First-principles data

Compound; Case; Method; Os-I distance (center to ligand) [Å]; I-Os-I angle [degrees]
gaseous OsI2; name: osmium diiodide; ωB97X-D3(BJ); 2.514; 180